First-principles data

Compound & Symmetry & System & Method & Result \\
\hline
monoclinic Cl$_6$CoNaRu & #5 & - & r2SCAN+U & Na rms displacement from equilibrium along a, ⟨u_a²⟩^(1/2), at 298 K 0.160 Å; u$_{rms}$(Na) along b at 298 K 0.157 Å; root mean square atomic displacement (Na, ∥ c, 298 K) 0.155 Å; Co rms displacement from equilibrium along a, ⟨u_a²⟩^(1/2), at 298 K 0.121 Å; u$_{rms}$(Co) along b at 298 K 0.108 Å; root mean square atomic displacement (Co, ∥ c, 298 K) 0.141 Å \\
Ba2GaAlTe5 & Cmc21 & - & r2SCAN+rVV10 & energy above the ground-state hull 76 meV/atom; E$_{coh}$ 3.81 eV atom⁻¹; crystal density 5.49 g/cm3; ΔH$_f$ (incl. SOC) -1.162 eV atom⁻¹ \\
cubic CLuRh$_3$ & #221 & mobile electrons & HSE06 + SOC & 600 K Seebeck coefficient when doped to 1e+18 carriers per cubic centimeter -7 uV/K; 600 K Seebeck coefficient when doped to 1e+19 carriers per cubic centimeter -8 uV/K; 600 K Seebeck coefficient when doped to 1e+20 carriers per cubic centimeter -14 uV/K; 600 K Seebeck coefficient when doped to 1e+21 carriers per cubic centimeter -31 uV/K \\
MnC2O4·2H2O & C2/c & - & r2SCAN+U+rVV10 and HSE06 & clamped-ion dielectric permittivity ε(∞) 2.51; lattice contribution to the permittivity ε$_{latt}$ 2.82; n 1.58; n$_{max}$ − n$_{min}$ 0.233; sub-bandgap reflectance 0.051; α$_{el}$ 9.68 Å³ per formula unit \\